| formula | space group | case | method | remark | result |
|---|---|---|---|---|---|
| tetragonal (P42/nmc) HfO2:Al with Al at a cation-site fraction of 6.25% and compensating V_O at an O-site fraction of 1.56% | - | ε_xx = ε_yy = +3% referred to the polar phase's (001) plane, this phase's own lowest-energy orientation, one SQS realization, Hf30Al2O63 | LDA | not checked against measurements; the tetragonal cell is distorted, and is tetragonal only on average | direction-averaged optical permittivity 4.91 |
| HfZrO4 | Pc | La on Hf's site next to interstitial H, polar orthorhombic phase, Hf and Zr in alternate (001) planes, charge 0, C1 symmetry, local vibrational mode: the 2nd highest of 2, a bend or wag of H across its bond to O | RPBE at r2SCAN's lattice | - | ν_harm 921 cm^-1 |
| vacancy-compensated Y-doped HfO2 (monoclinic, P21/c) with 6.25% Y on cation sites and 1.56% vacancies on O sites | - | ε_xx = ε_yy = +3% referred to the polar phase's (001) plane, this phase's own lowest-energy orientation, one SQS realization, Hf30Y2O63 | r2SCAN+rVV10 | not checked against measurements | smallest pseudocubic lattice constant 5.093 Å; b_pc (a_pc ≤ b_pc ≤ c_pc) 5.185 Å; longest edge of the pseudocubic cell 5.402 Å |
| elementary step AlFI2* → AlI2* + F* on the Al-terminated (110) surface of γ-TiAl | - | - | harmonic transition-state theory on RPBE//rev-vdW-DF2 | - | 200 °C forward rate constant, log10(k/s⁻¹) 8.1; 300 °C forward rate constant, log10(k/s⁻¹) 9.0; 400 °C forward rate constant, log10(k/s⁻¹) 9.6; 300 °C reverse rate constant per site at unit coverages, log10(k/s⁻¹) 11.4; log₁₀ of the surface reaction probability per collision from the gas phase at 300 °C 0.0 |
| a-In–Ga–Zn–O with cation ratio In:Ga:Zn = 1:3:2 | - | O atom (bonded to 2 Ga and 2 Zn; 2.97 Å from the defect) at an O vacancy holding one H (charge +1; as H on metal; the missing O was bonded to 1 In, 1 Ga and 2 Zn; nearest metals Ga at 1.8 Å, Zn at 1.9 Å, In at 2.4 Å, Zn at 2.6 Å and Ga at 3.6 Å) | LAK on r2SCAN geometries | such values missed their lab check; a learned potential made the glass | NQCC C_Q for ¹⁷O -2.51 MHz |
| regular Si-O bond near the interface of SiO2 on Si(001) | - | 0.7 Å into the amorphous SiO2 from interface 1, total charge 0, reaction: among the atoms of Si-O + H2O, a step that breaks O-H and forms Si-O and O-H | HISS | one path at one site in one model; a more direct path may be much lower; not checked against measurements | reverse activation energy 0.38 eV |
| Si–O bond-breaking reaction of water with SiF3-OSi(OH)3 (a cluster mimicking SiO2) promoted by H2PO4⁻(aq) | - | 3 additional explicit H₂O, etchant at 1 mol L⁻¹, associative reaction path | PBE0-D3(BJ)/SMD//B3LYP-D4 | this method missed its lab check; the vibrations don't confirm a saddle | ΔG‡(TS1) vs. separated reactants (Si–O formation, 25 °C) 6.6 kJ/mol |
| hexagonal elemental ruthenium | P63/mmc, No. 194 | one carbon atom captured by a single vacancy | PBEsol on rescaled r2SCAN geometries | not checked against measurements | log₁₀ c_v for 50% C trapping at 100 °C (c_v in vacancies per host atom) -14.2; log₁₀ c_v for 50% C trapping at 400 °C (c_v in vacancies per host atom) -8.3; log₁₀ c_v for 50% C trapping at 800 °C (c_v in vacancies per host atom) -5.6 |
| diamond-cubic germanium | - | Ge vacancy, at the measured lattice, charge -3, spin 1/2, about C1 symmetry, nucleus: Ge with 4 Ge at 2.46 to 2.54 Å, 5.57 Å from the atom with the most spin | HSE06 | probably depends on the cell's size; sensitive to the k-mesh; rough, as it's sensitive to the k-mesh; the isotropic part lacks core polarization | ⁷³Ge principal hyperfine coupling constant of smallest magnitude -21.4 MHz; intermediate-magnitude principal value of the ⁷³Ge hyperfine tensor -22.0 MHz; largest-magnitude principal value of the ⁷³Ge hyperfine tensor -31.9 MHz |
| Si(100)-(2×1) with one OH and one H coadsorbed on each dimer in a non-alternating arrangement along the row | - | Hf atom (in Cl3Hf; bonded to 3 Cl, and to 2 O of the surface) of the adsorbed product of the step O-H* + HfCl4 → O-HfCl3* + HCl, 0.85 nm⁻² coverage | r2SCAN on r2SCAN+rVV10 geometries | the product may have lower forms; less sure, as electrons probably drifted into a level that the hole pulls down | final-state Bader charge of Hf, including the core-hole charge 2.45 e; Bader electron gain ΔN of the adsorbate in response to core ionization (overestimates the transferred charge) 0.39 |
| monoclinic P21/c ZrO2 with 6.25% Y substitution on the cation sublattice and, on the O sublattice, 1.56% charge-compensating plus 1.56% uncompensated vacancies | - | cell and ions relaxed to zero stress, single Zr30Y2O62 SQS cell | r2SCAN | not checked against measurements | smallest pseudocubic lattice constant 5.187 Å; b_pc (a_pc ≤ b_pc ≤ c_pc) 5.222 Å; longest edge of the pseudocubic cell 5.353 Å |
| ZrO2 with the monoclinic P21/c crystal structure | - | lattice-matched to the polar phase's (101) plane under -2% biaxial strain, in its own preferred orientation by energy | r2SCAN+rVV10 | the monoclinic phase is strongly distorted | beta angle of the monoclinic unit cell 95.7 degrees; V per cation 35.22 Å3; average in-plane stress (positive = tensile, negative = compressive) -1.0 GPa |
| amorphous InGaZnO4 (cooled at 270 K/ps) | - | Zn atom (bonded to 4 O at 1.92 to 2.09 Å), defect-free, quenched sample 1 | r2SCAN | such values missed their lab check; a learned potential made the glass | ⁶⁷Zn NMR quadrupolar coupling parameter C_Q -20.4 MHz; electric field gradient asymmetry parameter 0.77 |
| amorphous In-Ga mixed oxide with a molar In-to-Ga ratio of 1:5 | - | O atom (bonded to 1 In and 2 Ga; 2.39 Å from the defect) at interstitial H (charge -1; as a hydroxyl; nearest metals Ga at 2.4 Å, Ga at 2.4 Å, In at 2.5 Å, In at 2.6 Å and Ga at 3.0 Å) | LAK on r2SCAN geometries | such values missed their lab check; a learned potential made the glass; metals trap two of the electrons, and in HSE06 such forms are almost never as stable as charge +1 | NQCC C_Q for ¹⁷O 6.08 MHz |
| Co(tmeda)Cl2 adsorbed on Al/Co-terminated CoAl(110) | - | tmeda: tetramethylethylenediamine | optB88-vdW//rev-vdW-DF2 | the same calculation in rev-vdW-DF2 missed its lab check on binding energies; some starts fell apart, so it may be short-lived | harmonic ΔG_ads at 200 °C, 10 Pa -0.55 eV; harmonic ΔG_ads at 300 °C, 10 Pa -0.25 eV; harmonic ΔG_ads at 400 °C, 10 Pa 0.05 eV |
| cadmium–barium neutral-atom pair in isolation | - | lowest electronic state found, relative to the separated-atom limit | scalar-relativistic MP2 | not checked against measurements; less sure, as one determinant describes the pair poorly | E_int at R = 0.6 Å 2015.2 eV; E_int at R = 3.25 Å 0.550 eV; E_int at R = 3.5 Å 0.364 eV |